We ran HSE06 on r2SCAN+rVV10 geometries on an unsupported 6-cation-layer ZrO2 (001) slab cleaved from the monoclinic P21/c phase (with 4 adsorbed H2O per face in a 27 Å² surface unit cell) (remark: this method missed its lab check; some molecules are loosely bound and turn easily; sensitive to the arrangement of H; the k-mesh can miss a band edge) and found that its ionisation energy from the bulk band edge (mean of both faces) is 7.55 eV.
We ran one-shot HSE06 on r2SCAN+rVV10 orbitals and geometries on a free-standing (110) film of 4 cation layers cut from non-polar orthorhombic (Pbcn) HfO2 (indexed on a 4.9 × 5.7 × 5.2 Å cell, with 3 H2O taken up on each face per 39 Å² cell) (remark: not checked against measurements; some molecules are loosely bound and turn easily; sensitive to the arrangement of H; the k-mesh can miss a band edge) and found that its average ionization potential of the two surfaces is 8.23 eV, its electron affinity referenced to the mean vacuum level of the two surfaces is 1.48 eV and its calculated VBM–CBM gap (counting any surface states) is 6.76 eV.
When a slab model of the orthorhombic Pca21 Hf0.5Zr0.5O2 (100) surface (free-standing, 6 cation layers) (each surface takes up 1 O as peroxide per 26 Å² cell, polar direction c, Hf and Zr ordered in alternate layers) is calculated with one-shot HSE06 on r2SCAN+rVV10 orbitals and geometries (remark: this method missed its lab check; the k-mesh can miss a band edge), the IE from the bulk valence band edge (P⁺ face) is 8.39 eV and the bulk-referenced ionization potential of the negatively polarized surface is 8.58 eV.